First-principles data

InGaZnO4 (amorphous), O atom (bonded to 3 In and 1 Ga; 3.58 Å from the defect) at an O vacancy (charge 0; the missing O was bonded to 1 In and 3 Zn; nearest metals Zn at 1.6 Å, In at 1.7 Å, Zn at 1.8 Å, Zn at 2.8 Å and Zn at 3.3 Å); DFT-r2SCAN (remark: not checked against measurements; a learned potential made the glass; includes a lasting rearrangement of the glass; with the core hole its sign may differ); initial-state oxygen 1s core-electron binding energy minus its mean value in the film without defects -0.23 eV; initial-state ΔBE(O 1s) vs. the same atom without the defect -0.22 eV